Calculated properties

At the r2SCAN meta-GGA level, orthorhombic ReRuB4 [Pmma, #51] shows a theoretical density of 10.22 g/cm3, an energy relative to the most stable decomposition products of 8 meV per atom, a cohesive energy of 6.78 eV atom⁻¹ and an electronic DOS g(EF) of 0.16 per eV per atom.
At the r2SCAN meta-GGA level, orthorhombic Zn3Si2O7 [C222_1, #20] shows a theoretical density of 4.08 g/cm3, an energy relative to the most stable decomposition products of 50 meV per atom and a cohesive energy of 5.11 eV atom⁻¹.
According to r²SCAN+rVV10, GaSi4As [P63mc] has a theoretical density of 3.41 g/cm3, an energy relative to the most stable decomposition products of 39 meV per atom and a cohesive energy of 4.33 eV atom⁻¹.
At the r2SCAN meta-GGA level, rhombohedral K2Cu3O2I [R-3m, #166] shows a theoretical density of 3.58 g/cm3, an energy relative to the most stable decomposition products of 30 meV per atom and a cohesive energy of 3.54 eV atom⁻¹.
According to r2SCAN meta-GGA, orthorhombic CaAlSiO3N [Pnma, #62] has a theoretical density of 4.05 g/cm3 and a cohesive energy of 5.94 eV atom⁻¹.
At the r²SCAN+U level, hexagonal Na3Li2Cu3Ti4O12 [P-62m, #189] shows a theoretical density of 4.21 g/cm3 and an energy relative to the most stable decomposition products of 8 meV per atom.
According to r²SCAN+rVV10, Tl4In4(BH4)I7 [Pm] has a theoretical density of 6.13 g/cm3, an energy relative to the most stable decomposition products of 25 meV per atom and a cohesive energy of 2.73 eV atom⁻¹.
According to r2SCAN meta-GGA, rhombohedral TiGeO3 [R-3, #148] has a theoretical density of 3.86 g/cm3, an energy relative to the most stable decomposition products of 94 meV per atom and a cohesive energy of 5.86 eV atom⁻¹.
At the r2SCAN meta-GGA level, tetragonal RbUSbO6 [P4_1, #76] shows a theoretical density of 5.77 g/cm3, an energy relative to the most stable decomposition products of -6 meV per atom and a cohesive energy of 5.32 eV atom⁻¹.
According to r²SCAN+rVV10, monoclinic PbInSeI [P2_1/m, #11] has a theoretical density of 6.74 g/cm3, an energy relative to the most stable decomposition products of 33 meV per atom and a cohesive energy of 3.03 eV atom⁻¹.
According to r²SCAN+rVV10, tetragonal SmNi2As2 [I4/mmm, #139] has a theoretical density of 8.63 g/cm3, an energy relative to the most stable decomposition products of 25 meV per atom and an electronic DOS g(EF) of 0.34 per eV per atom.
At the r2SCAN meta-GGA level, rhombohedral CaYOsIr3 [R3m, #160] shows a theoretical density of 13.93 g/cm3, an energy relative to the most stable decomposition products of 27 meV per atom, a cohesive energy of 6.49 eV atom⁻¹ and an electronic DOS g(EF) of 0.77 per eV per atom.
According to r2SCAN meta-GGA, monoclinic In4S3 [P2/m, #10] has a theoretical density of 4.83 g/cm3, an energy relative to the most stable decomposition products of 39 meV per atom and a cohesive energy of 3.20 eV atom⁻¹.
According to r2SCAN meta-GGA, TiTa4Ge3 [I4/mcm] has a theoretical density of 12.62 g/cm3, an energy relative to the most stable decomposition products of -37 meV per atom, a cohesive energy of 6.54 eV atom⁻¹ and an electronic DOS g(EF) of 0.19 per eV per atom.
At the r2SCAN meta-GGA level, cubic Ru2ZrSi [Fm-3m, #225] shows a theoretical density of 9.06 g/cm3, an energy relative to the most stable decomposition products of 0 meV per atom and a cohesive energy of 6.52 eV atom⁻¹.
At the r²SCAN+rVV10 level, Au2SbAsTe2 [Cc] shows a theoretical density of 8.99 g/cm3.
At the r2SCAN meta-GGA level, orthorhombic Zn2TiSnN4 [Pmn2_1, #31] shows a theoretical density of 5.77 g/cm3, an energy relative to the most stable decomposition products of 14 meV per atom and a cohesive energy of 4.30 eV atom⁻¹.
According to r2SCAN meta-GGA, tetragonal V7Fe17Ga8 [I4mm, #107] has a theoretical density of 7.95 g/cm3, an energy relative to the most stable decomposition products of 30 meV per atom, a cohesive energy of 4.35 eV atom⁻¹ and an electronic DOS g(EF) of 0.36 per eV per atom.
According to r²SCAN+rVV10, hexagonal BeTe [P6_3mc, #186] has a theoretical density of 5.07 g/cm3, an energy relative to the most stable decomposition products of -459 meV per atom and a cohesive energy of 3.65 eV atom⁻¹. In the lab, BeTe (F-43m) shows a density of 5.09 g/cm³ and a cohesive energy of 661 kJ/mol, or 3.43 eV per atom (heats of formation).
According to rev-vdW-DF2, orthorhombic (NO2)SbF6 [Cmmm, #65] has a theoretical density of 3.33 g/cm3 and an energy relative to the most stable decomposition products of -80 meV per atom.
According to r²SCAN+rVV10, cubic Cs3RbSiTe4 [P-43n, #218] (NM calculation) has a theoretical density of 4.07 g/cm3 and a cohesive energy of 3.03 eV atom⁻¹.
According to r2SCAN meta-GGA, cubic W6RuPt [Pm-3, #200] has a theoretical density of 18.64 g/cm3, an energy relative to the most stable decomposition products of 174 meV per atom, a cohesive energy of 7.39 eV atom⁻¹ and an electronic DOS g(EF) of 0.86 per eV per atom.
According to r²SCAN+rVV10, orthorhombic PHF4 [Pbcm, #57] has a theoretical density of 2.53 g/cm3, an energy relative to the most stable decomposition products of 22 meV per atom and a cohesive energy of 3.86 eV atom⁻¹.
According to r2SCAN meta-GGA, FeAl [P4/mmm] has a theoretical density of 5.38 g/cm3, an energy relative to the most stable decomposition products of -11 meV per atom, a cohesive energy of 4.38 eV atom⁻¹ and an electronic DOS g(EF) of 0.23 per eV per atom. When FeAl (Pm-3m) is measured, the density is 5.6 g/cm³.
At the r2SCAN meta-GGA level, monoclinic Rb4KTlCd2Ga2Se8 [P2_1, #4] shows a theoretical density of 4.54 g/cm3, an energy relative to the most stable decomposition products of 3 meV per atom and a cohesive energy of 2.98 eV atom⁻¹.
At the GGA-PBEsol level, orthorhombic Ba2Pd2Au [Cmce, #64] shows a theoretical density of 8.98 g/cm3, an energy relative to the most stable decomposition products of 40 meV per atom and an electronic DOS g(EF) of 0.69 per eV per atom.
At the DFT-LDA level, tetragonal YPt2Be2 [I4/mmm, #139] shows a theoretical density of 11.47 g/cm3, an energy relative to the most stable decomposition products of 52 meV per atom and an electronic DOS g(EF) of 0.44 per eV per atom.
According to r²SCAN+rVV10, hexagonal Sc2BiTe [P-6m2, #187] has a theoretical density of 6.71 g/cm3, an energy relative to the most stable decomposition products of -17 meV per atom, a cohesive energy of 4.50 eV atom⁻¹ and an electronic DOS g(EF) of 0.46 per eV per atom.
According to HSE06 hybrid DFT, triclinic GeSiB38As38 [P1, #1] has a theoretical density of 5.20 g/cm3 and an energy relative to the most stable decomposition products of 44 meV per atom.
According to r²SCAN+rVV10, rhombohedral YBi3Te6 [R-3m, #166] has a theoretical density of 7.01 g/cm3, an energy relative to the most stable decomposition products of 15 meV per atom and a cohesive energy of 3.31 eV atom⁻¹.
According to r²SCAN+rVV10, cubic LiPtIn2 [Fm-3m, #225] has a theoretical density of 10.38 g/cm3, an energy relative to the most stable decomposition products of 13 meV per atom, a cohesive energy of 3.85 eV atom⁻¹ and an electronic DOS g(EF) of 0.22 per eV per atom.
At the r²SCAN+rVV10 level, trigonal RbErMgBr6 [P312, #149] shows a theoretical density of 3.97 g/cm3 and an energy relative to the most stable decomposition products of 20 meV per atom.